1. Ge3As2P [C2/m]: rVV10 volume per atom 23.7 Å³ per atom